Calculated properties

Compound & Space group & Case & Functional & Remark & Result \\
\hline
SrPdP & P6̄m2, No. 187 & neutral interstitial palladium (Pdᵢ), pure-element reservoirs, 24-atom supercell & r2SCAN meta-GGA & - & defect formation energy 0.81 eV \\
V₂AuS₄(100) slab & Imm2, No. 44 & 7.8 Å thick & r2SCAN+rVV10 & - & density of states within about 0.2 eV of the Fermi level 0.478 states/eV per atom \\
BaZnCO₃F₂ & P6₃/m, No. 176 & selenium atom occupying a fluorine lattice site (Se_F), 1/12 substitution & HSE06 hybrid DFT & - & calculated widest gap near the Fermi level 3.757 eV; calculated gap between filled and empty levels 1.084 eV; net spin moment of the cell 1 μB; largest spin moment on one atom 0.525 μB \\
RbK₃Na₂As₂ & P3m1, No. 156 & neutral sodium-on-potassium antisite defect (Na_K) (next to 4 As, 4 K and 3 Na), pure-element reservoirs, 32-atom supercell & DFT-LDA & doubtful: it includes the strain energy of another functional's geometry & defect formation energy 0.23 eV \\